Computed values

| formula | symmetry | functional | energy of mixing from CdHg2S3 and CdHg2Se3 in the Cmc21 structure [meV/atom] |
|---|---|---|---|
| Cd2Hg4Se5S | Cm | r2SCAN+D4 | -0.815 |